DFT results

At the GGA-PBEsol level, Ti<sub>2</sub>HfCN<sub>2</sub> (No. 44) (+0.5% strain applied along the [100] axis) shows a unit-cell parameter a of 3.095 angstrom, a lattice constant b of 4.333 angstrom, a c-axis lattice parameter of 9.230 angstrom, a calculated density of 8.431 g/cm^3, an avg. NN distance r<sub>NN</sub> of 2.137 angstrom and a shortest Hf–X distance (X in the first shell) of 2.166 angstrom.